{"compound": "MnSe", "space_group": "P-3m1", "system": "(0001) in-plane biaxial strain of +1%", "method": "LDA+U", "magnetic moment [μ_B/atom]": 0.00}
{"compound": "TlInAl2Po4", "space_group": "P4/nbm", "method": "BEEF-vdW", "calculated bandgap energy [eV]": 0.00}
{"compound": "Hg3MgSTe3", "space_group": "R3m", "method": "DFT-PBEsol", "volume [A^3/atom]": 31.9}
{"compound": "Cd3ZnTe2Se2", "space_group": "Fmm2", "system": "P1-ordered, unlike-pair fraction 67%", "method": "vdW-DF", "calculated bandgap energy [eV]": 0.77}
{"compound": "LiYO2", "space_group": "P4/nmm", "system": "in the LiBiO2 lattice", "method": "TPSS", "optical transition energy (median) [eV]": 8.021}
{"compound": "ZrSeTe", "space_group": "P1", "method": "r2SCAN+D3(BJ)", "DOS within ~0.4 eV of EF [states/eV per atom]": 0.156}
{"compound": "BaAuAg", "space_group": "C2/m", "system": "uniaxial strain ε = -0.75% along [100]", "method": "DFT (r2SCAN)", "longest Au bond length in the first coordination shell [Å]": 2.860, "mean ε_trans [%]": 0.183}
{"compound": "MnFeHfSi2", "space_group": "I-4m2", "method": "DFT-PBEsol", "remark": "without LO-TO splitting", "ω_max(Γ) [cm⁻¹]": 503}